First-principles data

[r2SCAN] Ho2Au2In [P4/mbm]: CIE b* = 5
[r2SCAN] A15 Ta3Pt: CIE b* = -3
[r2SCAN] B2 HoRh: CIELAB a* = 8
[r2SCAN] LaPt2GaAl [P4/nmm]: CIE b* = 5
[r2SCAN] RbAgF3 [I4/mcm]: L* value = 84, CIELAB a* = -25, CIE b* = 65, chroma C* = 69
[r2SCAN] Fe5Al2 [R-3m]: CIE b* = 3